When NiAgPb4 (P4/mmm) is calculated with r²SCAN, the a-axis lattice constant is 4.717 Å, the unit-cell parameter c is 6.973 Å, the crystal density is 10.65 g/cc and the average nearest-neighbor distance is 2.874 Å.